Calculated properties

According to HISS, a (100) slab of BiCuMnSe₃ (space group P2₁/m) (15.1 Å film) (remark: not the ground state) has an ionization energy of 5.1 eV.
At the OFR2 level, the (010) surface of HfSiC2 (space group Pmc21) (18.6 Å film) shows an ionization energy of 3.6 eV.
At the N12-SX level, a (100) slab of HgS₃Zn₂ (space group Imm2) (5.8 Å film) shows an ionization energy of 6.4 eV.
At the vdW-DF level, a (112̄0) slab of O₆Os₂Sr (space group P3̄1m) (10.6 Å film) (remark: doubtful: the cells may differ in a second way, such as a distortion that only some of them made, so their differences needn't come from the stated change) shows an ionization energy of 4.6 eV.
At the hybrid DFT (HSE06) level, a (110) slab of GePb₄Se₅ (space group I4) (13.4 Å film) shows an ionization energy of 4.7 eV.
According to DFT-PBEsol, a (010) slab of ordered GeS₀.₅Se₀.₂₅Te₀.₂₅ (space group P2₁/m) (9.8 Å film) has an ionization energy of 4.7 eV.
At the SG4 level, a (010) slab of ordered Mg₀.₂₅Zn₀.₇₅S (space group Cm) (9.6 Å film) shows an ionization energy of 6.0 eV.
At the TM level, a (010) slab of ordered Mg₀.₂Cd₀.₂Zn₀.₆Te (space group Imm2) (8.8 Å film) shows an ionization energy of 5.4 eV.
According to DFT-PBEsol, a (001) slab of CsF₂ (space group I4/mmm) (14.2 Å film) has an ionization energy of 7.2 eV.
At the DFT-PBEsol level, a (100) slab of BeS₂Zn (space group Pmn2₁) (10.8 Å film) shows an ionization energy of 6.3 eV.
At the SG4 level, the (010) surface of MgZn4Se4Te (space group Imm2) (8.2 Å film) shows an ionization energy of 5.3 eV.
At the SCAN level, a (112̄0) slab of AcNaPo₂ (space group R3̄m) (9.6 Å film) shows an ionization energy of 4.6 eV.
According to HLE16, a (010) slab of AgBaBiTe₃ (space group P2₁/m) (6.8 Å film) has an ionization energy of 5.5 eV.
According to hybrid DFT (HSE06), the (010) surface of In2Ga2N3As (space group Cm) (8.5 Å film) has an ionization energy of 5.2 eV.
According to DFT (LDA), a (112̄0) slab of ordered In₀.₅Ga₀.₅O (space group R3̄m) (4.5 Å film) has an ionization energy of 4.6 eV.
At the DFT-PBEsol level, a (010) slab of CsFH₂Na₂ (space group Immm) (11.5 Å film) shows an ionization energy of 3.8 eV.
According to DFT (r2SCAN), a (010) slab of F₄LiMn (space group P2₁/c) (9.3 Å film) has an ionization energy of 7.3 eV.
At the DFT (LDA) level, a sheet of Sn2SSe3 (space group Pmn21) (2 layers) (remark: doubtful) shows an ionization energy of 6.0 eV.
At the hybrid DFT (HSE06) level, a film, in (111) orientation, of ordered Mg₂Si₀.₂₅Sn₀.₇₅ (about 12 Å thick) shows an ionization energy of 3.5 eV.
At the BEEF-vdW level, a (001) slab of CuO₈P₂Zn₂ (space group P1̄) (12.3 Å film) shows an ionization energy of 7.5 eV.
According to DFT (LDA), a (001) slab of AlBiO₃ (space group Pcca) (14.7 Å film) has an ionization energy of 5.8 eV.
According to HSEsol, a (100) slab of ordered In₀.₆Al₀.₄Sb (space group Imm2) (9.0 Å film) has an ionization energy of 5.1 eV.
At the DFT-PBEsol level, the (11-20) surface of SrFeO6I (space group P312) (10.4 Å film) (remark: not the ground state) shows an ionization energy of 5.9 eV.
At the optPBE-vdW level, a (112̄0) slab of MgSSe₂Zn₂ (space group P3m1) (6.0 Å film) shows an ionization energy of 6.0 eV.
At the HSE12s level, a 2D form of I₂Se₂Zr shows an ionization energy of 6.4 eV.
At the hybrid DFT (HSE06) level, a (010) slab of Hg₃S₂Se (space group Cmc2₁) (10.9 Å film) shows an ionization energy of 6.0 eV.
At the DFT-PBEsol level, the (110) surface of Fr2NiCl6 (space group Fm-3m) (14.5 Å film) shows an ionization energy of 6.6 eV.
According to DFT-PBEsol, the (11-20) surface of SrGeF6 (space group R-3m) (10.7 Å film) has an ionization energy of 9.4 eV.
At the vdW-DF-C09 level, a (100) slab of Pb₃SSe₂ (space group P2₁/m) (14.8 Å film) shows an ionization energy of 4.7 eV.
At the hybrid DFT (HSE06) level, a (112̄0) slab of AgCl₆CsTe (space group P312) (3.5 Å film) (remark: doubtful: a missing or small moment may come from starting with too little spin, or none) shows an ionization energy of 6.4 eV.
According to DFT (r2SCAN), a (112̄0) slab of CuF₆LiNa (space group P312) (7.5 Å film) has an ionization energy of 8.2 eV.
According to DFT-PBEsol, a film, in (110) orientation, of GaN (gallium mononitride) (about 8 Å thick, with Sc for the outermost Ga) has an ionization energy of 3.1 eV.